First-principles data

With r2SCAN+rVV10, we obtain for Ca_Mg in cubic ordered Mg0.75Cd0.25Te (No. 215) (ordered alloy) a net atomic charge of Ca from Bader analysis, defect charge state 0 of 1.46 e.